Crystal  Space group  System  Theory  Remark  Result
perovskite CaTiO$_3$ with 4 Ca replaced by La and 4 Ti by Sc in a supercell of 8 formula units  -  one quasi-random cell, stress-free, space group P1, pseudocubic axes a ≤ b ≤ c  PBEsol  not checked against measurements; the perovskite cell's tilts and polarity may come from its cation order; the cell is polar, so this may be a frozen ferroelectric's response; includes local shifts around the defects  ionic contribution to the polarization based on formal charges 6.2 μC/cm2
chlorine interstitial defect in amorphous In-Ga-Zn oxide of metal composition In:Ga:Zn = 1:1:4  -  at a site where it rests at charge -1 as a chloride ion, with Cl bonded to Zn at 2.45 Å, Zn at 2.49 Å, Zn at 2.65 Å, Zn at 2.76 Å, Fermi level at the conduction band minimum, against ½Cl2  r2SCAN  a learned potential made the glass; not checked against measurements; one site in one model; includes a lasting rearrangement of the glass  ΔE$_f$ (charge -1) -1.03 eV
4H-SiC  P63mc  P on C's site next to interstitial C, on the hexagonal site of C, net spin 0 μB at charge +3 and 1 μB at charge +2, in a metastable form at charge +2  r2SCAN  it has rearranged away from the named sites; the pair isn't bound at some charges; such values missed their lab check  Franck–Condon energy E$_{FC}$ in final charge state +3, from the ground-state geometry of initial charge state +2 0.81 eV; Huang–Rhys factor in charge state +3, starting from the geometry of charge state +2 14; effective phonon frequency ħΩ for charge state +3 in the +3/+2 configuration coordinate diagram 54 meV; Franck–Condon energy E$_{FC}$ in final charge state +2, from the ground-state geometry of initial charge state +3 0.56 eV; Huang–Rhys factor in charge state +2, starting from the geometry of charge state +3 10; effective phonon frequency ħΩ for charge state +2 in the +3/+2 configuration coordinate diagram 49 meV
reactant complex of the gas-phase reaction Mo((CH3)3CN)2(N(CH3)2)2 + SiH3OH → Mo((CH3)3CN)2(N(CH3)2)(OSiH3) + HN(CH3)2  -  singlet; second reactant: a molecular model of a lone silanol, in its smallest model; surface modeled: silica  ωB97X-D3(BJ)  -  r(H–N) for the bond made in the reaction 1.83 angstrom; Mayer bond order of the new H–N bond made by the reaction 0.06
thermal ALD of ZrSi2 on Si-terminated ZrSi2(021) (axes c < a < b) from Zr(N(CH3)2)3Cp, then SiH3CH3  -  doses: 10 Pa for 2 s then 100 Pa for 10 s, with 5 s purges  a mean-field microkinetic model on RPBE//rev-vdW-DF2 (worse than guessing on published processes)  this model missed its lab check; the model has no sink for the precursor's carbon, so any that stays limits growth; no growth of ZrSi2, with solid SiC favoured; that may be false, as this functional puts deposition too far uphill  net Si deposition per ALD cycle at 300 °C 0.018 atoms/nm²; net Zr deposition per ALD cycle at 300 °C 0.00 atoms/nm²
molybdenum at the coincidence-lattice interface of iridium (111) with the (0001) face of β-phase Si$_3$N$_4$  -  one solute atom per 1.60 nm², matched at 25:3 surface cells, rotated by 30°, Si3N4 strained by 3.2% and 3.2%  r2SCAN  not checked against measurements; an idealized interface, with no sites tried inside the Si3N4  solute binding energy at the most stable site relative to a substitutional site in bulk Ir, negative if bound -0.34 eV
(111) surface of germanium with every outermost atom terminated by a single hydrogen atom  -  etch step (*Ge)GeH(OH)2 + HF(g) + H2O(g) → *GeH + GeHF(OH)2(g) + H2O(g) (HF breaking the last Ge-Ge back bond, with H2O as the proton's relay), 1.25 nm² cell  transition-state theory on rev-vdW-DF2//r2SCAN+rVV10  r2SCAN+rVV10 missed its lab check on barriers  log10 of the forward rate constant (s⁻¹) at 25 °C, starting from the adsorbed reactant -13.9; log10 of the forward rate constant (s⁻¹) at 250 °C, starting from the adsorbed reactant -2.3; log10 of the forward rate constant (s⁻¹) at 600 °C, starting from the adsorbed reactant 3.8
interstitial oxygen near the 4H-SiC(11$\bar{2}$0)/SiO$_2$ interface  -  0.0 Å into the amorphous SiO2 from interface 1, bonded to 3 Si at charge +2, bonded to 2 Si at charge -2  HISS  one site in one model; a metastable level in HSE06; includes a wider rearrangement of the stack; the defect moves or rebonds away from this site; its depth differs with its charge; the same calculation in HSE06 missed its lab check  +2/+1 trap level above the valence band edge of 4H-SiC 1.58 eV; +1/0 trap level above the valence band edge of 4H-SiC 0.86 eV
TiSi2  Fddd  free-standing 2.98 nm thick (001) film, with a the shortest axis and c the longest, 14 atomic layers, with 5.1 F atoms/nm² adsorbed in an ordered layer on the top face, 300 K, current along [100]  r2SCAN  not checked against measurements  ballistic conductance per unit width for a Fermi level shift of -0.2 eV 23.5 G₀/nm; ballistic conductance per unit width for a Fermi level shift of -0.1 eV 22.3 G₀/nm; ballistic conductance per unit width for a Fermi level shift of +0.1 eV 19.1 G₀/nm; ballistic conductance per unit width for a Fermi level shift of +0.2 eV 19.0 G₀/nm
SiO$_2$(101) (α-cristobalite, 4.9 single silanols/nm²)  -  band of the Si-O stretch of O bonded to Hf and Si (mixed with the antisymmetric Hf-O stretch of O bonded to Hf and Si; the lower in wavenumber of 2 such; one mode per cell) at the reacting site after the step Hf-O-H* + SiMe3(NMe2) → Hf-O-SiMe3* + HNMe2 (earlier: HfCl4 binds at O-H and loses Cl as HCl, then H2O replaces the grafted group's Cl with OH, releasing HCl (three times)), 1.6 nm² cell  PBEsol  not checked against measurements; another conformer than in r2SCAN+rVV10; a dipole slope is far from the other methods'; the product may have lower forms  per-cell infrared absorption intensity for light polarized normal to the surface 630 km/mol
adsorbate-free Si(100) reconstructed p(2×2) with buckled dimers  -  reaction SiCl3* → SiCl2* + Cl* (further dissociation; following Si2Cl6 → SiCl3* + SiCl3*; the grafted Si is bonded to one Si of the surface; SiCl3 = trichlorosilyl), 1.18 nm² cell  r2SCAN+rVV10  -  zero-point vibrational energy correction to the barrier height -0.03 eV; zero-point correction to ΔE$_{rxn}$ 0.00 eV
bare monoclinic WO$_3$(001)  -  reaction AlMe3 → AlMe2* + Me* (dissociative adsorption), 1.08 nm² cell  RPBE//r2SCAN+rVV10  not checked against measurements; charge probably enters the slab's conduction band, so it's sensitive to the k-mesh and method; its electronic state is in doubt  reaction energy for the lowest-energy site found, from separated reactants to product -0.49 eV
atomic N adsorbed on Mo(110) precovered with 1.1 PhMe per nm²  -  1.75 nm² cell  r2SCAN+rVV10//rev-vdW-DF2  the same calculation in rev-vdW-DF2 missed its lab check on clean surfaces  formation energy (reference species: NH$_3$(g), H$_2$(g)) -1.01 eV
reaction Mo((CH3)3CN)2(N(CH3)2)2(g) + 2 SiH3CH3(g) → MoSi2(s) + 2 CH3C(CH2)CH3(g) + 2/3 CH2CCH2(g) + 2 CH3NCH2(g) + 20/3 H2(g) + N2(g)  -  -  optB88-vdW//rev-vdW-DF2  this method missed its lab check, putting depositions too far uphill  ΔE$_{rxn}$ (electronic) 5.29 eV; thermodynamic driving force as ΔG of reaction at 200 °C, each gas at 1 bar -1.76 eV; thermodynamic driving force as ΔG of reaction at 300 °C, each gas at 1 bar -2.99 eV; thermodynamic driving force as ΔG of reaction at 400 °C, each gas at 1 bar -4.22 eV
surface reaction Ru(dmbd)(CO)$_3$* -> Ru(CO)$_3$* + dmbd* over the (0001) facet of Ru precovered with 7.5 CO per nm²  -  1.59 nm² cell, dmbd: 2,3-dimethylbutadiene  RPBE//rev-vdW-DF2  DFT didn't follow the whole path; an earlier saddle may be higher; the reactant is unbound in this method, so this means little  barrier height from the adsorbed reactant to the transition state 3.74 eV
Si$_2$N$_2$O  Cmc2$_1$  carbon–phosphorus defect pair (C$_\text{N}$–P$_\text{Si}$), charge +1, spin 1/2, about C1 symmetry, nucleus: O with 2 Si at 1.62 to 1.63 Å, 2.82 Å from the atom with the most spin  PBEsol on HSE06 geometries  -  ¹⁷O isotropic hyperfine coupling constant -3.65 MHz; ¹⁷O anisotropic HFCC A$_{aniso}$ (A∥ = A$_{iso}$ + 2A_aniso) -4.40 MHz; ¹⁷O C$_Q$ -4.95 MHz; spin-up minus spin-down electron count in the atom's Voronoi cell 0.027 electrons
fourth intermediate in the aqueous cleavage of the Si-O bond of Si(NH2)3-OSiH3 (a cluster model of silicon oxynitride) by HF with HCl  -  3 further explicit waters, etchant at 1 mol/L, its parts already together, associative path; at this point: adduct  ωB97M-V/SMD//B3LYP-D4  -  Wiberg bond order between the central Si and the leaving O 0.35; net atomic charge of the silicon centre from intrinsic atomic orbitals 1.80 e; leaving O atom charge (IAO) -0.83 e; Wiberg bond order of the new Si–F bond 0.50
NiSi$_2$  Fm$\bar{3}$m  Ge solute, rich limits set by the pure elements or spontaneous vacancies, ignoring other compounds  RPBE on r2SCAN geometries  not checked against measurements  Ni-rich equilibrium activation enthalpy of interstitial diffusion, with its most stable site as the zero of energy 4.92 eV; Si-rich equilibrium activation enthalpy of interstitial diffusion, with its most stable site as the zero of energy 4.45 eV
MgZn$_7$Se$_8$  F$\bar{4}$3m  nickel dopant on a zinc site (Ni$_\text{Zn}$), an ordered alloy, on the 24g site with 4 Se neighbours at a mean 2.46 Å  r2SCAN with HSE06 band edges  less sure for a partly filled d or f shell; the host's gap may be too narrow; this method missed its lab check  (0/+) charge transition level above the VBM 0.33 eV; (0/+) charge transition level below the CBM 2.16 eV; (−/0) charge transition level above the VBM 1.90 eV; (−/0) charge transition level below the CBM 0.59 eV
non-crystalline Ga-Zn oxide of metal composition Ga:Zn = 5:1  -  O atom (bonded to 2 Ga and 1 Zn; 2.87 Å from the defect) at two interstitial H from a split H2 (charge 0; as one H on metal and a hydroxyl; the metals nearest to either H are Ga at 1.6 Å, Ga at 2.4 Å, Ga at 2.5 Å, Zn at 2.8 Å and Ga at 3.0 Å)  LAK on r2SCAN geometries  such values missed their lab check; a learned potential made the glass  nuclear quadrupole coupling constant C_Q of ¹⁷O 5.62 MHz
the aqueous cleavage of the Si-Si bond of SiHF-Si on an edge of a ten-atom cage cut from silicon and capped with H, as on a (100) face (a cluster model of silicon) by water (helped by H3PO4)  -  3 further explicit waters, etchant at 1 mol/L, associative path  LC-ωPBE-D3(BJ)/SMD//B3LYP-D4  this method missed its lab check; the change with temperature is unreliable  log10 k (Eyring, per bond, k in s⁻¹, 80 °C, 1 M etchant) -4.1; log10 k (Eyring, per bond, k in s⁻¹, 160 °C, 1 M etchant) -3.0
α-Al$_2$O$_3$  -  hafnium–magnesium defect pair (Hf$_\text{Al}$–Mg$_\text{Al}$), charge 0, atom: Mg with 6 O at 1.90 to 2.14 Å, part of the defect  r2SCAN  -  Mg Bader charge q (ground state) 1.66 e
Ruddlesden-Popper-type Sr$_5$Ti$_4$O$_{13}$ with barium substituting for 2 of the strontium atoms in 2 formula units  -  lowest arrangement found, stress-free, space group Cm, the ideal Ruddlesden-Popper cell's axes a ≤ b, single domain at 0 K and fixed strain  r2SCAN+rVV10 with PBEsol's Born charges and ε∞  this method missed its lab check; a very soft mode makes the permittivity uncertain along one axis; functionals disagree on whether it's polar; the cell is polar, so this may be a frozen ferroelectric's response  Tr(ε$_{static}$)/3 296; static k-value in the a direction 417; static dielectric constant along b 417; ε$_c$(0) 53.6
parallel CdCl$_2$ (top)/ZrSe$_2$ (bottom) bilayer along the AbC AbC → AbC BcA sliding path  -  sites lettered from the bottom, anions in capitals, strained to a common lattice  LDA  not checked against measurements  maximum interlayer shear stress for sliding out of AbC AbC stacking 352 MPa
IrSi  Pnma  Mg solute, rich limits set by the pure elements or spontaneous vacancies, ignoring other compounds  r2SCAN  this method missed its lab check; this route is in doubt  equilibrium E$_a$ for Si-vacancy-assisted diffusion from the ground-state site, Ir-rich 3.02 eV; Q (V_Si mechanism, equilibrium, Si-rich, from the most stable site) 6.79 eV
GaSb  -  chromium dopant on a gallium site (Cr$_\text{Ga}$), net spin 3 μB at charge 0 and 4 μB at charge -1  HISS  may be a broken-symmetry spin state; this method missed its lab check  (−/0) charge transition level above the VBM 0.16 eV; (−/0) charge transition level below the CBM 0.92 eV
AlN  -  hafnium–nitrogen defect pair (Hf$_\text{Al}$–N$_\text{i}$), charge -2  r2SCAN  -  Bader charge on a single N atom at 3.0 Å from the defect centre -2.35 e; Bader charge on a single Al atom at 3.0 Å from the defect centre 2.42 e; Bader charge on a single Al atom at 3.3 Å from the defect centre 2.40 e; N Bader charge averaged over 2 atoms located 3.4 Å from the center of the defect -2.39 e; Bader charge on a single Al atom at 3.5 Å from the defect centre 2.39 e; Bader charge on a single Al atom at 4.7 Å from the defect centre 2.39 e
gas-phase proton-transfer reaction Nb(CH$_3$O)F$_4$ + CH$_3$OH → Nb(CH$_3$O)$_2$F$_3$ + HF  -  -  ωB97X-D3(BJ)  -  length of the first reactant's niobium–fluorine bond undergoing reaction 1.89 angstrom; Mayer's bond order for the reacting niobium-fluorine bond in the first-listed reactant 0.88; first reactant's Hirshfeld charge on niobium 1.10 e; H–O interatomic distance for the bond undergoing reaction in the second reactant 0.96 angstrom; Mayer's bond order for the reacting hydrogen-oxygen bond in the second-listed reactant 0.98
amorphous In-Ga oxide (In:Ga = 3:1)  -  O atom (bonded to 2 In and 1 Ga; 3.80 Å from the defect) at interstitial H (charge -1; as a hydroxyl; nearest metals Ga at 2.4 Å, In at 2.4 Å, In at 2.5 Å, In at 2.7 Å and In at 3.5 Å)  r2SCAN  such values missed their lab check; a learned potential made the glass; metals trap two of the electrons, and in HSE06 such forms are almost never as stable as charge +1; includes a lasting rearrangement of the glass  nuclear quadrupole coupling constant C_Q of ¹⁷O 5.22 MHz; electric-field-gradient (EFG) asymmetry η 0.88
bare hex-La$_2$O$_3$(0001)  -  ordered monolayer of the amine C6H7N (R-NH2 → RNH2*, R = phenyl), 3.74 molecules per nm², 2 per cell  r2SCAN+rVV10 on rev-vdW-DF2 geometries  this kind of calculation missed its lab check; such changes were mostly too negative  vacuum level shift ΔE$_{vac}$ on coating, excluding band bending -0.49 eV
RuO$_2$  P4$_2$/mnm  rutile-type structure, in shear on (001) along [010], other stresses relaxed  PBEsol  -  true (Cauchy) shear stress when sheared by 21% 23.4 GPa; true (Cauchy) shear stress when sheared by 24.5% 26.8 GPa; true (Cauchy) shear stress when sheared by 28% 30.2 GPa; true (Cauchy) shear stress when sheared by 31.5% 32.7 GPa; true (Cauchy) shear stress when sheared by 35% 31.8 GPa
Al vacancy near the interface of SiO$_2$ on polar Al$_{0.25}$Ga$_{0.75}$N surfaces  -  5.8 Å into the Al0.25Ga0.75N from interface 1, the metal face, (0001), of Al0.25Ga0.75N against SiO2, at a site bonded to 4 N  HSE06  one site in one model; a broken-symmetry spin state  net spin magnetic moment in charge state +1 0.00 Bohr magnetons; minimum nitrogen–nitrogen separation across the vacancy in the +1 charge state 3.50 angstrom; largest local magnetic moment by Hirshfeld analysis, on N, charge state +1 -0.76 Bohr magnetons